Simulation summary

* MgInB4 (No. 191): HSE06 (remark: doubtful: it includes the strain energy of another functional's geometry) formation enthalpy 0.22 eV per atom
* TlHCl2 (No. 11): r2SCAN+rVV10 (remark: doubtful: it relaxed to a cell whose proportions differ from the given one's by over 8%) formation enthalpy -0.89 eV per atom